Calculations on the etch step (*Ge)2GeCl2 → the surface without it + GeCl2(g) (GeCl2 leaving; once the site has reacted with 1 Cl2) on Si0.5Ge0.5(100)-(2×1), with one Cl on each dimer atom (at a site where one Ge atom starts bonded to Cl at 2.14, Cl at 2.25, Ge at 2.43, Ge at 2.53 Å, 1.22 nm² cell) with transition-state theory on RPBE//r2SCAN+rVV10 (remark: r2SCAN+rVV10 missed its lab check on barriers; a lower path may exist; includes the strain of a crowded layer; one random arrangement of the alloy) yield a log10 k_forward (s⁻¹) from the initial state, 25 °C of 5.4, a log10 k_forward (s⁻¹) from the initial state, 250 °C of 9.0 and a log10 k_forward (s⁻¹) from the initial state, 600 °C of 10.9.
Calculations on adsorbed Co(CH3C(O)CHC(CH2)O) on Co(0001) with rev-vdW-DF2 yield a minimum Co-Co bond length between adsorbate and surface of 2.21 angstrom, a d(C_ads–Co_surf), shortest of 2.05 angstrom, a d(O_ads–Co_surf), shortest of 1.99 angstrom, a longest C–C bond in the adsorbed species of 1.50 angstrom, an internal Co-O bond length of the adsorbate of 1.87 angstrom and a longest intra-adsorbate C-O bond length of 1.36 angstrom.
Calculations on a Va_Be center in wurtzite BeO (charge-state-specific ground-state geometry) with HSE06 (remark: not checked against measurements) yield a ΔE^f (q = 0, hydrostatic, ΔV/V0 = -1.5%) of 55 meV, a ΔE^f (q = 0, hydrostatic, ΔV/V0 = +1.5%) of -64 meV, a change in defect formation energy at -2% biaxial strain in the (001) plane for charge state 0 of 129 meV, a change in defect formation energy at +2% biaxial strain in the (001) plane for charge state 0 of -208 meV, a formation enthalpy change of the defect in charge state 0 with uniaxial loading along [100] to -1% strain, preferred orientation of 11 meV and a formation enthalpy change of the defect in charge state 0 with uniaxial loading along [100] to +1% strain, preferred orientation of -62 meV.
With r²SCAN, we obtain for an O atom (bonded to 1 In and 2 Ga; 3.08 Å from the defect) at an O vacancy holding one H (charge -1; as H on metal; the missing O was bonded to 2 In and 2 Zn; nearest metals Zn at 1.8 Å, In at 2.1 Å, Zn at 2.1 Å, In at 2.4 Å and Ga at 3.3 Å) in amorphous InGaZnO4 (cooled at 270 K/ps) (remark: not checked against measurements; a learned potential made the glass; it may ionize in a larger cell; metals trap two of the electrons, and in HSE06 such forms are almost never as stable as charge +1; without the cell's charged background, about 0.2 eV higher per unit of positive charge; with the core hole its sign may differ) an O 1s binding energy shift in the initial-state approximation, relative to the O mean in the pristine film of -0.16 eV and an initial-state O 1s core-level shift (CLS) from the same atom's binding energy in the pristine structure of 0.07 eV.
Calculations on the gas-phase reaction Mo(NtBu)2(NH2)2 → Mo(NtBu)2(NH2) + NH2 with ωB97M-V//PBE0-D3(BJ) (remark: not checked against measurements) yield a BDE_298 of 347.5 kJ/mol, a reaction Gibbs free energy at 298 K and 1 bar of 297 kJ/mol, a reaction Gibbs free energy at 500 K and 1 bar of 263 kJ/mol and a reaction Gibbs free energy at 700 K and 1 bar of 229 kJ/mol.
Calculations on a ferroelectric Pca2_1 Hf0.5Zr0.5O2(001) film sandwiched between Mo(110) electrodes under short-circuit conditions (8 cation planes thick, ordered alloy, bcc Mo strained to fit the film, abrupt single-domain model, polarization counted from cubic fluorite, with Al in place of all the outermost cations and 1/2 O removed for each outermost cation at its top interface, polarized toward the top interface, at the interface that the polarization points away from) with r2SCAN+rVV10 (remark: not checked against measurements) yield an areal density of contacts between oxygen in the film and molybdenum in the electrode of 18.9 per nm², a min. contact length (film O to electrode Mo) of 2.07 angstrom, a ⟨d⟩ of O(film)–Mo(electrode) contacts of 2.19 angstrom, an areal density of contacts between zirconium in the film and molybdenum in the electrode of 13.9 per nm², a min. contact length (film Zr to electrode Mo) of 2.93 angstrom and a ⟨d⟩ of Zr(film)–Mo(electrode) contacts of 3.39 angstrom.
With RPBE//rev-vdW-DF2, we obtain for the reaction SiH* → H* + Si* on Si-terminated IrSi(011) (axes b < a < c) (remark: no saddle, as the path falls straight to the products) a forward barrier on the proposed reaction coordinate, measured from the adsorbed reactant of 0.41 eV.
With rev-vdW-DF2//r2SCAN+rVV10, we obtain for the etch step (*Ge)2(*GeH)SiH + H2O2(g) → (*Ge)(*GeH)SiH(OH) + *Ge(OH) (H2O2 breaking the Si-Ge back bond; Ge in place of three of the site's Si neighbours) on mono-H-terminated Si(100)-(2×1) (one H bonded to each dimer atom) (A = 1.18 nm² per surface cell) (remark: not checked against measurements) an initial-state adsorption energy E_ads (negative values indicate binding) of -0.26 eV and an energy of the product relative to the separated reactants of -3.47 eV.